Computed values

a single Cu adatom at a B step (with a triangular microfacet), with Ta in every second site of its edge, of Cu(111) by transition-state theory on r2SCAN+rVV10 (remark: this method missed its lab check on barriers; the adatom is metastable, as it's lower once it enters or rearranges the surface; the added element's arrangement is assumed) => rate per path of descending the step by a hop (25 °C) 1.5e+08 s⁻¹, rate per path of descending the step by a hop (100 °C) 1e+09 s⁻¹, rate per path of descending the step by a hop (250 °C) 9.6e+09 s⁻¹, rate per path of descending the step by a hop (400 °C) 3.3e+10 s⁻¹